formula	space group	case	method	remark	result
ordered PbZr0.5Ti0.5O3	#87	(110) biaxial strain, ε = -1%	GGA-PBEsol	-	hole effective mass (harmonic mean over directions) 0.624 m_0; E(ε) − E(0) 3.170 meV/atom; average in-plane stress (tensile positive) -3.689 GPa
InAlO3	R32	+1.5% uniaxial strain along [0001]	GGA-PBEsol	doubtful	hole effective mass (harmonic mean over directions) 1.696 m_0
BeCd2Se2Te	#156	-	GLLB-SC	-	hole effective mass (harmonic mean over directions) 0.296 m_0
spinel Y2CdS4	-	(001) biaxial strain, ε = +1%	r²SCAN	-	hole effective mass (harmonic mean over directions) 0.623 m_0; E(ε) − E(0) 1.201 meV/atom; average in-plane stress (tensile positive) 0.754 GPa
ordered GeZr0.5Hf0.5O3	#25	-	optB88-vdW	doubtful	hole effective mass (harmonic mean over directions) 0.788 m_0
LiAg3O2	#72	+2% (001) biaxial strain, out-of-plane dimension fixed	GGA-PBE	-	hole effective mass (harmonic mean over directions) 0.616 m_0; E(ε) − E(0) 4.648 meV/atom; average in-plane stress (tensile positive) 2.699 GPa
SrPbTi2O6	#123	(001) biaxial strain, ε = +1%	GGA-PBEsol	doubtful	hole effective mass (harmonic mean over directions) 1.401 m_0
ScGaAl2N4	Pm	+4.5% biaxial strain in the (010) plane, other dimensions held	GGA-PBE	doubtful	hole effective mass (harmonic mean over directions) 1.363 m_0
caesium magnesium fluoride	#221	-3% strain applied along the [111] axis	PBE+D3(BJ)	-	hole effective mass (harmonic mean over directions) 1.235 m_0; E(ε) − E(0) 5.812 meV/atom; uniaxial tensile stress (negative in compression) -3.868 GPa
PbMgSe2	#156	-	TASK	-	hole effective mass (harmonic mean over directions) 1.042 m_0
ordered MgScAl0.5Ga0.5O4	#6	-	GGA-PBE	doubtful	hole effective mass (harmonic mean over directions) 2.125 m_0
ordered Sn0.25Si0.75O2	#5	-	LAK	doubtful	hole effective mass (harmonic mean over directions) 4.211 m_0
LiCuHgI4	P222	-	GGA-PBEsol	-	hole effective mass (harmonic mean over directions) 0.632 m_0; G_Hill 7.68 GPa; Young's modulus (Voigt–Reuss–Hill average) 20.70 GPa
ordered InTe0.25Se0.5S0.25	#156	-	PBE+D3(BJ)	doubtful: the gap is so narrow that the bands may be inverted	hole effective mass (harmonic mean over directions) 0.189 m_0
La3AgGeS7	#173	(0001) biaxial strain, ε = +2%	r²SCAN	-	hole effective mass (harmonic mean over directions) 1.208 m_0; E(ε) − E(0) 5.703 meV/atom; average in-plane stress (tensile positive) 2.016 GPa
SnC2O6	#21	-	GGA-PBE	-	hole effective mass (harmonic mean over directions) 2.505 m_0
spinel CdY2Se4	#227	shear strain of +2.25% between the [110] and [001] directions	GGA-PBEsol	-	hole effective mass (harmonic mean over directions) 0.316 m_0; E(ε) − E(0) 1.039 meV/atom; τ 0.526 GPa
AsSbSTe2	Cm	-	GGA-PBEsol	doubtful: the gap is so narrow that the bands may be inverted	hole effective mass (harmonic mean over directions) 0.172 m_0
In2AlPAs2	#44	shear strain of +3% between the [010] and [001] directions	optB86b-vdW	-	hole effective mass (harmonic mean over directions) 0.108 m_0
ZnSnO2	#99	-	r2SCAN+rVV10	-	hole effective mass (harmonic mean over directions) 1.146 m_0
Sc2Ge2O5	P-3m1	-	rev-vdW-DF2	doubtful	hole effective mass (harmonic mean over directions) 1.839 m_0
RbLuS2	#166	in the CsLuS2 lattice	revPBE+D3(BJ)	-	hole effective mass (harmonic mean over directions) 0.534 m_0
Ge2SbGaS5	#156	-	r2SCAN+rVV10	doubtful: the gap is so narrow that the bands may be inverted	hole effective mass (harmonic mean over directions) 0.484 m_0
ordered GaSe0.5S0.5	#186	-1% strain applied along the [1-100] axis	mBJ	-	hole effective mass (harmonic mean over directions) 0.487 m_0
ordered Hf0.5Zr0.5O2	#115	-	SCAN	doubtful	hole effective mass (harmonic mean over directions) 1.481 m_0
Cs2PbSe3	#12	at p = 3 GPa	GLLB-SC	-	hole effective mass (harmonic mean over directions) 0.580 m_0
ordered Ga0.5Al0.5Sb	#160	-	GGA-PBEsol	doubtful: the gap is so narrow that the bands may be inverted	hole effective mass (harmonic mean over directions) 0.280 m_0
CsGaTe2	C2/c	-1% biaxial strain in the (010) plane	GGA-PBEsol	doubtful	hole effective mass (harmonic mean over directions) 0.730 m_0
Co2SbAsS2	#4	+1.6% (001) biaxial strain, out-of-plane dimension fixed	GGA-PBE	-	hole effective mass (harmonic mean over directions) 0.542 m_0; E(ε) − E(0) 7.442 meV/atom; average in-plane stress (tensile positive) 4.722 GPa
LiCaGaP2	I-4m2	-	RPBE	-	hole effective mass (harmonic mean over directions) 0.404 m_0
β-trisilicon tetranitride	-	(10-10) biaxial strain, ε = -1%	GFN1-xTB (tight binding)	-	hole effective mass (harmonic mean over directions) 1.711 m_0; E(ε) − E(0) 2.479 meV/atom; average in-plane stress (tensile positive) -3.537 GPa
YScGaN3	#44	-	PW91	-	hole effective mass (harmonic mean over directions) 0.487 m_0